Calculated properties

Formula & Case & Theory & Remark & ΔE$_{ZPE}$ (gas minus crystal) [kJ mol⁻¹] \\
\hline
solid Hf(C13H14)(OMe)(Me) (C13H14 has SMILES CC(C)(c1ccc[cH-]1)c1ccc[cH-]1) & molecular crystal, space group P21/c, 4 formula units per primitive cell, hypothetical packing copied from the Zr analogue & rev-vdW-DF2 & this method missed its lab check on differences between like compounds & -3.3 \\
solid W(acac)(OMe)3O & P21/c phase, molecular solid, 4 formula units in each primitive cell & rev-vdW-DF2 & this method missed its lab check on differences between like compounds & -5.0 \\
Mn(CO)4(NO) in solid form & molecular crystal, SG C2/c, 2 f.u./primitive cell & rev-vdW-DF2 & this method missed its lab check on differences between like compounds; the crystal's bond lengths may be wrong, to judge by measurements & -2.6 \\
the sublimation Ga2Cl4H2(s) → Ga2Cl4H2(g) & molecular crystal, space group C2/c, 2 formula units per primitive cell & rev-vdW-DF2 & this method missed its lab check on differences between like compounds & -2.5 \\
solid Cd(Me)2 & P21/c phase, molecular solid, 4 formula units in each primitive cell & rev-vdW-DF2 & this method missed its lab check on differences between like compounds & -2.7 \\
the sublimation In2(C2H7N2)2(Me)4(s) → In2(C2H7N2)2(Me)4(g) (C2H7N2 has SMILES CN(C)[NH-]) & molecular crystal, space group P-1, 1 formula unit per primitive cell, hypothetical packing copied from the Ga analogue & rev-vdW-DF2 & this method missed its lab check on differences between like compounds; the real compound may be bridged, and far less volatile & -5.5 \\
the sublimation 1/3 Cu3(C5HF6N2)3(s) → CuC5F6HN2(g) (C5HF6N2 has SMILES FC(F)(F)c1cc(C(F)(F)F)[n-]n1) & molecular crystal, space group P-1, 2 formula units per primitive cell & rev-vdW-DF2 & this method missed its lab check on differences between like compounds & -6.6 \\
solid Cu(hfac)2 & molecular crystal, sp. gr. P-1, Z(primitive) = 1 & rev-vdW-DF2 & this method missed its lab check on differences between like compounds & -3.3 \\
the sublimation Ta4F20(s) → Ta4F20(g) & molecular crystal, space group C2/m, 1 formula unit per primitive cell & rev-vdW-DF2 & this method missed its lab check on differences between like compounds & -4.7 \\
solid Al(C7H13N2)(Me)2 (C7H13N2 has SMILES CN=C(C)C=C(C)[N-]C) & molecular crystal, space group Pmmn, 2 formula units per primitive cell & rev-vdW-DF2 & this method missed its lab check on differences between like compounds & -4.3 \\